First-principles data

non-crystalline In–Ga–Zn oxide with [In]:[Ga]:[Zn] = 4:2:3, 16 Ga atoms, pristine, quenched model 6 by r²SCAN with semicore states (remark: such values missed their lab check; a learned potential made the glass) => avg. ⁷¹Ga QCC magnitude (C_Q, all sites) 17.3 MHz, site-averaged magnitude of the ⁷¹Ga NMR quadrupolar coupling C_Q (10 sites with 4 O in the first coordination shell) 18.8 MHz, site-averaged magnitude of the ⁷¹Ga NMR quadrupolar coupling C_Q (6 sites with 5 O in the first coordination shell) 14.6 MHz
CaPdSn [Pnma], r2SCAN cell and atomic positions, with c > a > b by r²SCAN with spin–orbit coupling + Boltzmann transport with a constant relaxation time (remark: the same calculation in r2SCAN missed its lab check on Hall coefficients for a constant mean free path) => ordinary RH at 295 K (H ∥ a, low-field limit, negative if electron-like) 2.96 ×10⁻¹⁰ m³/C, ordinary low-field Hall coefficient RH for B ∥ b at 295 K (negative for electrons) -2.48 ×10⁻¹⁰ m³/C, ordinary part of the weak-field Hall coefficient at 295 K for H//c (RH < 0 if electron-like) -1.83 ×10⁻¹⁰ m³/C, 295 K ordinary Hall coeff. (low field, avg. over directions, − for electrons, + for holes) -0.450 ×10⁻¹⁰ m³/C